DFT results

When the reaction N-H* + Ti(OiPr)4 → N-Ti(OiPr)3* + iPrOH (first ligand exchange) on TiN(111), with a full layer of NH in the places of the next N (0.93 nm² supercell) is calculated with RPBE//r2SCAN+rVV10 (remark: r2SCAN+rVV10 missed its lab check on barriers; a higher saddle may lie on the way; crowded by its periodic images), the E_a from the adsorbed state is 2.06 eV, the ΔE‡ measured from the infinitely separated reactants is 2.69 eV and the E_a,rev (from adsorbed products) is 0.04 eV. We ran r2SCAN meta-GGA on an O atom (bonded to 2 In and 1 Ga; 2.58 Å from the defect) at interstitial H (charge -1; as H on metal; nearest metals Ga at 1.6 Å, Ga at 1.8 Å, Ga at 2.8 Å, In at 3.0 Å and Ga at 3.2 Å) in amorphous In-Ga-Zn oxide (In:Ga:Zn = 1:2:1) (remark: such values missed their lab check; a learned potential made the glass; usually not the lowest form at this charge) and found that its C_Q(¹⁷O) is 4.83 MHz and its asymmetry parameter η of the electric field gradient tensor is 0.55. When a C atom (bonded to 2 H and 2 C) of intact adsorbed EtCOOH on bare monoclinic-phase ZrO2 (-111) substrate (adsorption density 0.75 nm⁻²) is calculated with r2SCAN ΔSCF on r2SCAN+rVV10 geometries (remark: its lab check passed, but had no case like this; at best metastable, as a reacted form is lower; a bond of the surface opens), the C 1s binding energy (referenced to the vacuum level of the adsorbate-free surface, calibrated to one measured line) is 289.92 eV. When a nearest-neighbor H_i–S_Si pair in Si (lowest formation energy configuration for each q) is calculated with HSE06 hybrid DFT (remark: a charge isn't stable at this strain), the change in defect formation energy at -2% biaxial strain in the (001) plane, most favorable orientation, charge state 0 is -16 meV, the change in defect formation energy at +2% biaxial strain in the (001) plane, most favorable orientation, charge state 0 is -154 meV and the formation enthalpy change of the defect in charge state 0 with uniaxial loading along [110] to +1% strain, preferred orientation is -26 meV. When Fe_Si in zinc-blende Si0.5Ge0.5 (an ordered alloy, charge 0, spin 2, about C3v symmetry, nucleus: Ge with 3 Si at 2.38 to 2.41 Å and 1 Fe at 2.43 Å, 2.43 Å from the atom with the most spin, mean of 3 alike) is calculated with PBEsol on HSE06 geometries (remark: not a gapped ground state in this method; the isotropic part lacks core polarization), the ⁷³Ge Fermi contact hyperfine interaction is -3.88 MHz and the ⁷³Ge anisotropic hf coupling A_aniso (A∥ = A_iso + 2A_aniso) is -1.06 MHz. We ran optB86b-vdW on r2SCAN geometries on vacancy-mediated migration of Ta in Nb4N3 (No. 139) (substitutional on the Nb site, paired with V_Nb) (remark: the same calculation in r2SCAN missed its lab check) and found that its E_a for diffusion at constant c_v is 3.30 eV. We ran HSE06 hybrid DFT on a nearest-neighbor v_O–Y_La pair in hexagonal La2O3 (charge -1, spin 1/2, on the O site with 6 La at a mean 2.73 Å, about C1 symmetry, nucleus: La with 7 O at 2.31 to 2.76 Å, 3.96 Å from the atom with the most spin) (remark: this charge is never the stable one; the defect's images may have set the spin's place) and found that its site spin magnetisation (Voronoi-cell integration) is 0.005 electrons, its atomic d spin population ρ_d (PAW sphere) is 0.003 electrons and its atomic f spin population ρ_f (PAW sphere) is 0.002 electrons. We ran HSE06 hybrid DFT on a vanadium substitutional on Si in β-Si3N4 (charge -2, spin 3/2, about Cs symmetry, nucleus: Si with 4 N at 1.64 to 1.77 Å, 2.98 Å from the atom with the most spin) and found that its site spin magnetisation (Voronoi-cell integration) is 0.006 electrons, its s-projected spin magnetization within the atom's PAW sphere is 0.002 electrons, its integrated p spin density inside the atomic PAW sphere is 0.002 electrons and its atomic d spin population ρ_d (PAW sphere) is 0.002 electrons. We ran LAK on r2SCAN geometries on an In atom (bonded to 4 O; 3.67 Å from the defect) at an O vacancy with one H 3.1 Å away (charge -1; as H on metal; the missing O was bonded to 4 In; the metals nearest to the vacant site are In at 1.7 Å, In at 1.9 Å, In at 2.2 Å, In at 3.1 Å and In at 3.7 Å) in amorphous oxide with a metal composition of In:Ga:Zn = 10:1:1 (remark: such values missed their lab check, which had only other elements; a learned potential made the glass; it may ionize in a larger cell; metals trap two of the electrons, and in HSE06 such forms are almost never as stable as charge +1) and found that its indium-115 quadrupolar coupling C_Q is 103 MHz. When vacancy-mediated migration of Ru in Mo3Al (No. 223) (substitutional on the Mo site, paired with V_Mo) is calculated with PBEsol on r2SCAN geometries (remark: not checked against measurements), the vacancy–solute binding energy, positive for attraction is 0.35 eV. When the surface reaction Mo(C6H6)2_ads → Mo(C6H6)_ads + C6H6_ads on Mo(110) with an O precoverage of 11.4 × 10¹⁴ atoms/cm² (supercell area of 1.75 nm²) is calculated with RPBE//rev-vdW-DF2 (remark: the layer has a lower arrangement that the search missed; the path may rise further; only an estimate, as no saddle converged; the top lies below the separated reactants or products), the energy of the activated complex relative to the reactant in the gas phase is -0.06 eV. We ran r2SCAN on HSE06 geometries on Ti on Hf's site next to interstitial H in HfZrO4 (Pc) (polar orthorhombic phase, Hf and Zr in alternate (001) planes, charge -3, spin 1, about C1 symmetry, nucleus: H with 1 Hf at 1.97 Å, 1 Zr at 1.97 Å and 2 O at 2.15 to 2.17 Å, part of the defect, 2.64 Å from the atom with the most spin) and found that its isotropic ¹H HFCC a_iso is -1.10 MHz, its T(¹H) (A∥ = A_iso + 2T) is 3.90 MHz and its site spin magnetisation (Voronoi-cell integration) is 0.019 electrons. When an extra Pt atom in amorphous Ni55W45 (relaxed from the largest voids, mean over sites) is calculated with RPBE on r2SCAN geometries (remark: not checked against measurements; a learned potential made the glass; other atoms move most in some hops), the saddle-point energy of the lowest-barrier hop relative to bulk Pt is 1.47 eV. We ran rev-vdW-DF2 on the reaction Co(CH3N(CH3)CH2CHN(CH3)CH3)* → Co* + CH3N(CH3)CH2CHN(CH3)CH3* on Co/Si-terminated CoSi2(110) (remark: this method puts whole depositions too far uphill) and found that its reaction energy at infinite separation of the adsorbed species is -0.55 eV. When the Rh(211) surface step CH3OH(a) → CH3O(a) + H(a) (1.7 MeCp/nm² preadsorbed) (supercell area of 1.78 nm²) is calculated with r2SCAN+rVV10//rev-vdW-DF2 (remark: the same calculation in rev-vdW-DF2 missed its lab check on clean surfaces' barriers; the layer has a lower arrangement that the search missed; any barrier to entering the layer is left out; the slab's lower magnetic state isn't used), the energy of the activated complex relative to the reactant in the gas phase is -0.36 eV. When a nearest-neighbor Si_Al–Hf_Al pair in sapphire (Al2O3) (charge -1, spin 1/2, about C3 symmetry, nucleus: O with 3 Al at 1.85 to 1.95 Å and 1 Si at 1.87 Å, 1.87 Å from the atom with the most spin, mean of 3 alike) is calculated with r2SCAN on HSE06 geometries (remark: this charge is never the stable one), the ¹⁷O C_Q is 1.98 MHz and the site spin magnetisation (Voronoi-cell integration) is 0.087 electrons. When the O atom (of those within 4 Å) whose 1s level changes most at interstitial H (charge -1) in amorphous oxide with a metal composition of In:Ga:Zn = 2:1:2 is calculated with LAK on r2SCAN geometries (remark: such values missed their lab check; a learned potential made the glass; some sites aren't minima in HSE06; some sites include a lasting rearrangement of the glass; most sites probably have a lower form), the mean magnitude of the ¹⁷O quadrupolar coupling constant C_Q over 28 sites is 3.65 MHz, the ¹⁷O C_Q magnitude (min of 28 sites) is 1.88 MHz, the largest absolute ¹⁷O NQCC (C_Q) of 28 oxygen sites is 5.48 MHz, the site-to-site variation in the absolute ¹⁷O quadrupole coupling constant C_Q (1σ, 28 sites) is 0.99 MHz, the mean abs(C_Q) of ¹⁷O bonded to 2 In and 2 Zn (3 sites) is 3.07 MHz and the mean ¹⁷O abs(C_Q), 4 sites bonded to 3 In is 4.05 MHz. We ran DD-r2SCAN on Ca on Al's site next to interstitial H in wurtzite AlN (P63mc) (net spin 1 μB at charge +1 and 0 μB at charge 0) (remark: such barriers missed their lab check, and real ones can be far lower) and found that its E_b (Marcus), hole capture, q = 0 is 0.01 eV. We ran harmonic transition-state theory on RPBE//rev-vdW-DF2 on the reaction Ni(CH2CHCH2)(Cp)* + H* → Ni(CH2CHCH2)* + CpH* on Al-terminated NiAl(100) (remark: only an estimate, as no saddle converged) and found that its log10 k_fwd (s⁻¹ per site, unit coverages) at 200 °C is 4.6, its log10 k_fwd (s⁻¹ per site, unit coverages) at 300 °C is 6.1, its log10 k_fwd (s⁻¹ per site, unit coverages) at 400 °C is 7.1 and its log10 of the reverse rate coefficient in s⁻¹ per surface site at 300 °C, for unit coverages of the reacting species is -3.0. When the third transition state in the aqueous cleavage of the Si-C bond of SiF3-CH2Si(OH)3 (a cluster model of SiC or SiCO) by HF2⁻ (3 further explicit waters, etchant at 1 mol/L, associative path; at this point: Si-C breaks and 3 H transfers) is calculated with ωB97M-V/SMD//B3LYP-D4, the Wiberg bond index of the Si–C bond to the leaving group is 0.33, the IAO-derived charge of the silicon center is 2.00 e and the partial charge on the leaving carbon from intrinsic atomic orbital analysis is -1.22 e. When V_N near the Al2O3/Al0.25Ga0.75N(0001) interface (4.0 Å deep in Al0.25Ga0.75N, interface 1, Ga-face (0001) Al0.25Ga0.75N/Al2O3) is calculated with r2SCAN meta-GGA (remark: one site in one model; one charge is only metastable; the same calculation in HSE06 missed its lab check), the thermodynamic charge transition level ε(0/-1) referenced to the Al0.25Ga0.75N valence band maximum is 3.00 eV. We ran r2SCAN ΔSCF on an O atom (bonded to 4 Al at 1.84 to 2.08 Å; 2.5 Å from the defect's centre; 4.4 Å into the amorphous Al2O3 from the electrode's outer plane) at an O vacancy (3.7 Å into the amorphous Al2O3 from the electrode's outer plane) in a stack of Mo(110)/a-Al2O3/Mo(110) (+6.2 O/nm²) (remark: atoms' shifts narrowly missed their lab check; one small model of the interface; the stack has a lower, rebuilt form; the shift's zero is unsure by a few tenths of an eV) and found that its ΔE_B(O 1s) relative to the mean E_B 3 to 5.5 Å from the metal in amorphous Al2O3 without the defect is 1.23 eV. When a regular Si atom (as a self-trapping site) near the interface of HfO2/SiO2 on Si0.75Ge0.25(001) strained to Si (within the amorphous HfO2 layer, at a distance of 0.2 Å from its first boundary with SiO2 (interface 2), site with 4 nearest-neighbor O) is calculated with r2SCAN meta-GGA (remark: one site in one model; shallow levels aren't counted), the equilibrium defect charge state across the full band gap of Si0.75Ge0.25 is 0.00 e. We ran r2SCAN with a full core hole on an O atom (neighbours Ga at 1.87 Å (which has 4 O), Zn at 1.95 Å (4 O), In at 2.07 Å (4 O); 3.2 Å from the defect) at an O vacancy (charge +2; the missing O was bonded to 1 In and 2 Ga; nearest metals In at 1.9 Å, Ga at 2.2 Å, Ga at 2.7 Å, Ga at 3.4 Å and Ga at 3.5 Å) in amorphous oxide with a metal composition of In:Ga:Zn = 3:2:1 (1 eV broadening, energies calibrated against the measured ZnO peak) (remark: such values missed their lab check; a learned potential made the glass; includes a lasting rearrangement of the glass) and found that its X-ray absorption onset E_onset at the O K edge (0.25 Mb criterion) is 532.35 eV, its centre of gravity of the oxygen K-edge X-ray absorption spectrum over 528–548 eV is 538.43 eV, its position of the 1st of 2 absorption peaks at the O K edge is 534.2 eV and its O K-edge NEXAFS peak energy (2nd peak out of 2) is 544.7 eV.